DFT results

ordered In0.25Al0.75Te (space group P63mc, No. 186) | r2SCAN | mean atomic volume 33.8 Å³ per atom
HoZrCo4 (space group F-43m) | Meep, on r²SCAN | wire-grid polarizer extinction ratio at 365 nm 31.7 dB | wire-grid transmission for the passed polarisation at 365 nm 70 %
Sr2PrSbO6 (space group P21/c, No. 14) | r2SCAN | lattice thermal conductivity κa at 300 K from r2SCAN BTE calculations 2.46 W/(m·K) | lattice thermal cond. κ_latt ∥ b (T = 300 K, r2SCAN, Boltzmann eq.) 2.39 W/(m·K) | c-axis lattice thermal conductivity at 300 K from the Boltzmann transport equation with r2SCAN 2.33 W/(m·K) | κ-weighted median phonon MFP (r2SCAN, BTE, 300 K) 22.6 nm | lattice contribution to the thermal conductivity at 300 K (directional average, single isotope per element, r2SCAN + BTE) 2.48 W/(m·K) | Γ_4ph/Γ_total of heat-carrying phonons at 300 K (r2SCAN, BTE) 11.6 %
BaP8 (space group P-1, No. 2) | HSE06 | calculated bandgap 1.44 eV
YWB4 (space group Pbam, No. 55) | strained cells' stresses (r²SCAN) | longitudinal elastic modulus (AMSET input) 503 GPa
NaYSe2 (space group R-3m, No. 166) | HSE06 | calculated minimum direct energy gap 3.75 eV
Hf3GeO8 (space group P-43m) | HSE06 | calculated bandgap 6.10 eV
YAl3N4 (space group Cm) | r2SCAN | total magnetic moment per atom 0.00 Bohr magnetons per atom
MnAu2 (space group I4/mmm, No. 139), (110) surface | r2SCAN | E_vac − EF 4.61 eV
ZrNbHgC (space group P63mc, No. 186), spin-orbit: if heavy | Eliashberg theory (on r²SCAN's linear response, with PBEsol's spin-orbit correction) | Tc from the isotropic Eliashberg equations using r2SCAN with any SOC correction applied 0.7 K | anisotropic Eliashberg Tc with the r2SCAN functional (incl. SOC correction, if any) 0.7 K | electron-phonon coupling constant 0.45 | Allen–Dynes logarithmic average frequency 18.2 meV | γ (r2SCAN, with SOC correction if any) 6.80 mJ/(mol K²) | r2SCAN London penetration depth λL in the clean limit, including any SOC correction 61 nm
Ga2AlN3 (space group Imm2, No. 44), temperature: 300 | Boltzmann equation in the hybrid HSE06 | average lattice thermal conductivity at 300 K from the Boltzmann transport equation (HSE06) 128.58 W/(m·K) | lattice thermal conductivity along the least conductive direction at 300 K (BTE, HSE06) 115.27 W/(m·K) | max/min LTC anisotropy at 300 K (DFT-HSE06 + BTE) 1.32 | average phonon linewidth as a percentage of frequency at 300 K from a BTE calculation at the HSE06 level 0.30 % | off-diagonal share of the lattice thermal conductivity at 300 K in an HSE06 BTE calculation 0.00 %
CuAlTeS (space group Cc, No. 9) | r²SCANh, of the electrons alone, at long wavelengths | linear birefringence 0.023 | RI 2.624
Ca3Zr2O7 (space group Cmc21, No. 36) | r2SCAN | bulk modulus 144 GPa
Ni3PtGa4 (space group R3, No. 146), (01-12) surface, spin-restricted | r2SCAN | surface energy per unit area 1.59 J/m^2
AcAlO3 (space group Pm-3m, No. 221) | a model fitted to full electron-phonon transport (PBEsol, on bands fitted to HSE06's, with spin-orbit coupling) | optimal orientation-averaged n-type S²σ from a model fitted to full e-ph matrix elements 5.5 μW/(cm K²)
Sr2NiMoO6 (space group I4/m) | Boltzmann equation in the hybrid HSE06 | off-diagonal share of the lattice thermal conductivity at 300 K in an HSE06 BTE calculation 18.70 % | average frequency-normalised phonon broadening at 300 K at the HSE06 level 3.9 %
Th3P4-type hafnium(IV) nitride | AMSET without the carriers' screening of phonons (r²SCAN's bands fitted to HSE06's, with spin-orbit coupling) | Fröhlich scattering fraction for electrons in the impurity-free crystal at 600 K 99 % | best-to-worst-axis S²σ ratio at 600 K from AMSET, at the electron concentration that maximizes the best-axis S²σ 1.0 | peak n-type thermoelectric power factor S²σ at 600 K along the most favorable axis, from AMSET 9.3 μW/(cm K²) | electrical conductivity σ calculated with AMSET for 10¹⁹ cm⁻³ electron doping at 600 K 64 S/cm | μe (n = 10¹⁹ cm⁻³, 600 K, AMSET) 40 cm²/Vs
Ca5GeSi2 (space group I4/mcm) | PBEsol | density 2.61 g/cm3 | E_compound − E_competing phases -6 meV/atom | electronic density of states at the Fermi level N(EF) 0.45 per eV per atom
HP-clinoenstatite magnesium metasilicate, temperature: 300 | HSE06 | maximum directional lattice thermal conductivity κ_lat at T = 300 K (BTE with HSE06 force constants) 16.38 W/(m·K) | orientation-averaged phonon thermal conductivity at 300 K excluding phonon-isotope scattering (BTE with the HSE06 hybrid functional) 10.65 W/(m·K) | relative weight of the four-phonon channel in the scattering of phonons that carry heat, from HSE06-based Boltzmann transport at 300 K 8.8 % | cutoff MFP giving half of the total lattice thermal conductivity at 300 K by the BTE with the HSE06 hybrid functional 33.3 nm | lattice contribution to the a-axis thermal conductivity at 300 K (HSE06 + BTE) 8.82 W/(m·K) | phononic thermal conductivity κph parallel to the crystallographic b axis at 300 K from the BTE at the HSE06 level 7.72 W/(m·K); vs measured: MgSiO3 (enstatite, Pbca): thermal conductivity 4.34 W/(m K) (293 K)
La3BiS6 (space group R-3, No. 148), (11-23) surface | r²SCAN+rVV10 | surface energy per unit area 0.67 J/m^2
YRh5 (space group P6/mmm, No. 191) | PBEsol, harmonic | minimum PBEsol ω_opt at Γ (< 0 if imaginary) -51 1/cm | PBEsol wavenumber of the highest mode at q = 0 with no LO-TO correction 283 1/cm | lowest cell-doubling zone-boundary phonon frequency from PBEsol (imaginary frequencies given as negative) -79 1/cm | largest imaginary phonon frequency from PBEsol (shown as negative, 0 if none) -79 1/cm | maximum phonon frequency (PBEsol) 307 1/cm
Tl3NbS4 (space group I-43m, No. 217) | r²SCAN+rVV10 | ΔHf -0.77 eV atom⁻¹
strontium metaphosphate (SrP2O6) (space group P21/c, No. 14) | r2SCAN | ΔHf -2.73 eV atom⁻¹; vs measured: SrP2O6 (phase not stated): formation enthalpy -587.5 kcal/mol (derived from vapour pressure data, Knudsen effusion)
Y3AsSe2 (space group Immm, No. 71), (103) surface | r2SCAN | E_vac − EF 2.73 eV
PtCrSbO6 (space group P42nm, No. 102) | Boltzmann equation in r²SCAN+U (remark: without scattering by spins) | κL,max/κL,min at 300 K from the r²SCAN+U phonon BTE 1.41 | minimum over directions of the lattice thermal conductivity κl at 300 K from Boltzmann transport using r2SCAN with a Hubbard U correction 30.52 W/(m·K) | mean phonon thermal conductivity κph at 300 K calculated using r2SCAN with a Hubbard U correction 34.7 W/(m·K)
NdScSi (space group I4/mmm) | r²SCAN+rVV10 (remark: 4f moments left out) | maximum on-site magnetic moment 0.25 μ_B | saturation magnetisation μ_0M_s 0.16 T | absolute value of the spin polarization at EF 43 % | lowest energy among non-FM spin configurations, referenced to FM 13 meV per magnetic atom
MgZn2P2 (space group P42/nmc, No. 137) | HSE06 | calculated minimum direct energy gap 1.92 eV
Ba3Lu2In2O9 (space group R32, No. 155) | r2SCAN | total magnetic moment per atom 0.00 Bohr magnetons per atom
ErNiSn4 (space group Cmmm), (010) surface, no spin | r2SCAN | surface energy per unit area 0.80 J/m^2
ordered Cd0.5Zn0.5GeP2 (space group I-4, No. 82), (103) surface | r²SCAN+rVV10 (remark: may be polar) | surface energy per unit area 0.99 J/m^2
CuNbO3 (space group C2/m) | r²SCANh, of the electrons alone, at long wavelengths | linear birefringence 0.198 | RI 2.246
ordered AgInSe0.5S1.5 (space group C2, No. 5), (11-1) surface | r2SCAN | surface energy per unit area 0.42 J/m^2